## InGaZnO4 (amorphous), reaction Ga-O + CH3OH → Ga-OCH3 + H-O of one molecule with one Ga-O bond, one reaction site chosen for a low transition state: 1.91 Å bond, attacked Ga 5-fold coordinated by O, leaving O linked to 2 Ga and 1 In, making angles of 104° and 105° with the bond
r2SCAN+rVV10 results
remark: a learned potential made the glass; other bonds change too
change in zero-point energy on forming the prereaction complex from the gas-phase molecule and the empty glass: 0.12 eV
change in zero-point energy on reaction (from the free molecule and the empty glass): 0.12 eV

## H2O2-induced oxidation in water of the Si–Ge linkage in a Si(OH)3–Ge(SiH3)3 cluster representing SiGe, extra explicit H2O: 3, etchant: 1 mol/L, reaction type: multistep oxidation
LC-ωPBE-D3(BJ)/SMD//B3LYP-D4 results
remark: this method missed its lab check
reactant-complex free energy at 25 °C, referenced to the free reactants: 22.1 kJ/mol
Gibbs free energy change for forming the intermediate adduct from the separated reactants at 25 °C: 79.2 kJ/mol
Gibbs energy of the second transition state relative to the separated reactants, Ge-O forms, Si-Ge breaks, O-O breaks and 2 H transfers, 25 °C: 105.0 kJ/mol
ΔGPC relative to isolated reactants (T = 25 °C): -425.7 kJ/mol

## reaction of SiH(GeH3)2–OH (model compound for SiGe) with HF and the H3O⁺ ion that cleaves the Si–O linkage in water, associative mechanism, 3 additional explicit waters, preformed etchant complex at 1 mol/L
LC-ωPBE-D3(BJ)/SMD//B3LYP-D4 results
remark: this method missed its lab check; the change with temperature is unreliable
lg(k/s⁻¹) per bond from Eyring theory at 80 °C and c(preassociated etchant) = 1 mol/L: 4.9

## amorphous indium zinc oxide with an atomic In:Zn ratio of 1:3, O atom (bonded to 1 In and 3 Zn; 3.16 Å from the defect) at an O vacancy holding two H (charge 0; as two H on metals; the missing O was bonded to 4 Zn; nearest metals Zn at 1.7 Å, Zn at 2.0 Å, Zn at 2.5 Å, Zn at 3.1 Å and Zn at 3.4 Å)
r2SCAN meta-GGA results
remark: not checked against measurements; a learned potential made the glass; includes a lasting rearrangement of the glass; with the core hole its sign may differ
O 1s binding energy shift in the initial-state approximation, relative to the O mean in the pristine film: 0.34 eV
initial-state ΔBE(O 1s) vs. the same atom without the defect: 0.06 eV

## reactant complex of the gas-phase protolysis Ru(MeCp)2 + HCOOH → Ru(HCOO)(MeCp) + MeCpH, singlet; MeCpH: 1-methylcyclopentadiene
PW6B95-D3(BJ)//ωB97X-D3(BJ) results
remark: not checked against measurements
ΔH(298 K) relative to separated reactants: -29.8 kJ/mol

## (Zn, Hf)-codoped w-AlN with Zn on 8.33% and Hf on 8.33% of cation sites, (0001)-oriented film at -1% epitaxial strain, biaxial, one Al40Zn4Hf4N48 special quasirandom structure, uniform switching through the hexagonal layered (h-BN-type) phase
r2SCAN+rVV10 results
transition-state volume per cation: 19.46 Å3
c/a ratio at the transition state: 1.465
theoretical band gap (at the transition state): 2.53 eV

## amorphous indium zinc oxide with an atomic In:Zn ratio of 1:2, Zn atom (bonded to 4 O; 2.64 Å from the defect) at interstitial H (charge +1; as a hydroxyl; nearest metals Zn at 2.4 Å, Zn at 2.5 Å, Zn at 2.5 Å, In at 2.6 Å and Zn at 2.6 Å)
HSE06 on r2SCAN geometries results
remark: such values missed their lab check; a learned potential made the glass
nuclear quadrupole coupling constant C_Q of ⁶⁷Zn: 24.7 MHz

## the reaction Al(N(CH3)2)I* → AlI* + N(CH3)2* on Al/Cu-terminated η2-CuAl(001) (axes b < c < a)
optB88-vdW//rev-vdW-DF2 results
remark: this method puts whole depositions too far uphill
reaction energy at infinite separation of the adsorbed species: 0.48 eV

## polar orthorhombic (Pca21) ZrO2 with N on 3.12% of the anion sites and H on 3.12% of the anion sites, stress-free, Zr32O60N2H2 cell, uniform polarization reversal through the tetragonal structure
HSE06 on r2SCAN+rVV10 geometries results
remark: not checked against measurements
polarization switching barrier: 35.8 meV per formula unit

## gaseous WO2Cl, name: chlorodioxotungsten
G0W0@ωB97X-D3(BJ)//ωB97X-D3(BJ) results
remark: not checked against measurements
negative of the energy of occupied level 13 relative to vacuum, counted from the highest, degenerate levels grouped: 25.7 eV
negative of the energy of occupied level 14 relative to vacuum, counted from the highest, degenerate levels grouped: 28.6 eV
negative of the energy of occupied level 15 relative to vacuum, counted from the highest, degenerate levels grouped: 29.1 eV

## one Zn atom adsorbed on bare NiSi(010) (Pnma, b < a and b < c), any adsorbate–surface reaction included
r2SCAN+rVV10 results
remark: this method missed its lab check; it reacts with the surface, and a lower structure may well be missing; the thin slab distorts; the surface is metastable, as it has a lower form
energy released on adsorbing a free atom from vacuum (positive if exothermic): 2.07 eV

## zinc blende AlN with Be on 25% of the cation sites and Hf on 25% of the cation sites, stress-free, one quasi-random Al24Be12Hf12N48 cell
r2SCAN+rVV10 results
cell volume per cation: 21.69 Å3

## α-Al2O3(1-102) after hydroxylation, with 4.1 OH/nm² in terminal and 4.1 OH/nm² in bridging positions, S atom (in SH; bonded to H, and to Al of the surface; accepting an H bond from O) of reacted H2S (split into SH (on Al) and H (on O)), surface concentration Γ = 0.82 nm⁻²
PBEsol ΔSCF on r2SCAN+rVV10 geometries results
remark: not checked against measurements; other products may be lower
ΔEB(S 2p3/2) relative to S bound to 2 H in H2S(g): -3.49 eV

## monoclinic HfO2 [P21/c], Sr on Hf's site next to a vacancy of O, charge -1, spin 1/2, on the O site with 3 Hf at a mean 2.08 Å, about C1 symmetry, nucleus: O with 4 Hf at 2.15 to 2.29 Å, 2.15 Å from the atom with the most spin
r2SCAN on HSE06 geometries results
e²qQ/h for ¹⁷O: -0.96 MHz
site spin magnetisation (Voronoi-cell integration): 0.018 electrons

## FeF3(01-12) at its fivefold site, reaction Fe* + 3 F* + Al(CH3)3(g) → Fe vacancy + FeF2(CH3)(g) + AlF(CH3)2(g) at a top Fe atom (originally bonded to 5 F), 1.33 nm² cell
r2SCAN+rVV10 results
remark: this method missed its lab check on which materials etch
ΔE_overall per atom removed: 3.83 eV

## amorphous indium zinc oxide with an atomic In:Zn ratio of 5:1, O atom (bonded to 2 In and 2 Zn; 3.53 Å from the defect) at an O vacancy holding two H (charge +2; as one H on metal and a hydroxyl; the missing O was bonded to 3 In; nearest metals In at 2.0 Å, In at 2.1 Å, In at 2.3 Å, Zn at 3.4 Å and In at 3.6 Å)
r2SCAN meta-GGA results
remark: such values missed their lab check; a learned potential made the glass
¹⁷O C_Q: 2.13 MHz
ηQ: 0.86

## R3m InGaZnO4 with 11.1% of the Zn atoms replaced by Ce (1.4×10²¹ cm⁻³), Ga and Zn on separate crystal planes, periodically arranged neutral dopants, cell fixed to the undoped r2SCAN one, spin-orbit interaction omitted
LAK on r2SCAN geometries results
remark: not checked against measurements; one dopant per cell can't show mixed charge states
n/ND: 1

## the reaction Si(CH3)3(OC(CH3)(CHC(CH3)(O)))* → Si(CH3)2(OC(CH3)(CHC(CH3)(O)))* + CH3* on Cu(111)
optB88-vdW//rev-vdW-DF2 results
remark: not checked against measurements
reaction energy at infinite separation of the adsorbed species: 0.75 eV

## uncovered (110) face of molybdenum, band of the antisymmetric Mo-N stretch of NH2 bonded to two Mo (2 modes per cell) at the reacting site after the step N2H4 → NH2* + NH2* (N2H4 dissociates at its N-N bond), 1.1 nm² surface cell
rev-vdW-DF2 results
remark: not checked against measurements; the product may have lower forms
infrared intensity per cell for polarization perpendicular to the surface: 0.0 km/mol

## Ir(111) slab with a p(2×2) array of O adatoms in threefold fcc positions (¼ monolayer), O atom (bonded to C, and to Ir of the surface) of intact adsorbed Co(CO)3(NO), surface concentration Γ = 0.98 nm⁻²
PBEsol ΔSCF on r2SCAN+rVV10 geometries results
remark: not checked against measurements; partly dissociated, with a bond stretched by over 18%; at best metastable, as a reacted form is lower
ΔBE(O 1s) vs. O bonded to C in Co(CO)3(NO)(g) (adsorbate-free surface work function Φ added): -3.52 eV

## elemental silicon, antimony–carbon complex (Sb_{Si}–C_{i}), most stable configuration of each charge state
HSE06 hybrid DFT results
formation energy change ΔE_form of the defect in charge state 0 for a -1.5% hydrostatic change in cell volume: 172 meV
formation energy change ΔE_form of the defect in charge state 0 for a +1.5% hydrostatic change in cell volume: -168 meV
change in defect formation energy at -2% biaxial strain in the (001) plane, most favorable orientation, charge state 0: -106 meV
change in defect formation energy at +2% biaxial strain in the (001) plane, most favorable orientation, charge state 0: -485 meV
formation energy at -1% strain under [110] uniaxial stress relative to the unstrained crystal, charge state 0, energetically most favourable orientation: -62 meV
formation energy at +1% strain under [110] uniaxial stress relative to the unstrained crystal, charge state 0, energetically most favourable orientation: -120 meV

## SiO2 (amorphous, OH surface density 4.1/nm²), etch step (*O)3SiF + PF5(g) → (*O)2SiF2 + *OPF4 (PF5 breaking the Si-O back bond), 1.45 nm² slab cell, reaction at the Si with starting bonds of 1.58 Å to F and 1.60, 1.61 and 1.63 Å to O, of which the 1.60 Å one is cleaved
transition-state theory on HSE06-D3(BJ)//r2SCAN+rVV10 with a ωB97M-V cluster correction results
remark: r2SCAN+rVV10 missed its lab check on barriers; one patch of a glass that a learned potential made; one site of one small amorphous model; the reference surface relaxed to a lower form; the surface is metastable, as it has a lower form
log10 reaction rate (s⁻¹ per free site, from gas, 1 Torr, 25 °C): -15.3
log10 reaction rate (s⁻¹ per free site, from gas, 1 Torr, 250 °C): -8.9
log10 reaction rate (s⁻¹ per free site, from gas, 1 Torr, 600 °C): -5.3
log₁₀[k(25 °C)/s⁻¹] for reaction from the adsorbed complex: -11.1
log₁₀[k(250 °C)/s⁻¹] for reaction from the adsorbed complex: -1.9
log₁₀[k(600 °C)/s⁻¹] for reaction from the adsorbed complex: 3.0

## Ru substituting for Al at the Σ5 (310)[001] symmetric tilt grain boundary in θ-CuAl2, solute coverage 2.2 atoms/nm²
r2SCAN + Landauer transport results
remark: this method missed its lab check on pure metals' clean boundaries; may include another fault beside the boundary; may not be converged
additional specific resistance due to the solute: 0.35 fΩ m²
RA: 0.852 fΩ m²
mean electron reflection probability: 44.1 %
Landauer conductance divided by cross-sectional area: 0.5169 ×10¹⁵ S/m²

## amorphous oxide with a metal composition of In:Ga:Zn = 1:4:1, O atom (of those within 4 Å) whose 1s level changes most at interstitial H (charge -1)
r2SCAN ΔSCF results
remark: not checked against measurements; a learned potential made the glass; without the cell's charged background, about 0.2 eV higher per unit of positive charge; some sites include a lasting rearrangement of the glass; most sites probably have a lower form
ΔEB(O 1s) relative to the O average in the defect-free film (mean of 32 sites): -0.41 eV
XPS binding-energy shift of O 1s from the oxygen average in the defect-free film (lowest value among 32 sites): -1.10 eV
Eb(O 1s, highest of 32 sites) − Eb(O 1s, defect-free film mean): 0.44 eV
O 1s XPS binding energy shift from the oxygen average of the defect-free film, mean of the 6 sites coordinated to 2 Ga and 1 Zn: -0.54 eV
mean O 1s core-level binding-energy shift over the 4 sites bonded to 3 Ga (relative to the O mean in the defect-free film): -0.04 eV
O 1s XPS binding energy shift from the oxygen average of the defect-free film, mean of the 3 sites coordinated to 2 In and 1 Ga: -0.48 eV